Simulation summary

crystal & space group & case & theory & result & experiment \\
\hline
YNi$_4$Ru & Cmmm, #65 & - & r2SCAN & density 8.31 g/cm³; energy above competing phases 54 meV/atom; cohesive energy 5.05 eV/atom; states at Fermi level 0.75 per eV per atom & - \\
CaF2-type cobalt disilicide & - & without spin polarization & r2SCAN & density 5.09 g/cm³; cohesive energy 5.09 eV/atom; states at Fermi level 0.318 per eV per atom & CoSi2 (Fm-3m): cohesive energy 341.1 kcal/mol (latent heat of sublimation); CoSi2 (cubic, Fm-3m): density 4.95 g/cm³ \\
AgPS3 & P42/mnm & - & r²SCAN+rVV10 & density 3.35 g/cm³; cohesive energy 3.41 eV/atom & - \\
Li$_{12}$Ni$_9$Al$_{26}$Si & P$\bar{3}$m1, #164 & - & BEEF-vdW & density 3.46 g/cm³; energy above competing phases 49 meV/atom; states at Fermi level 0.17 per eV per atom & - \\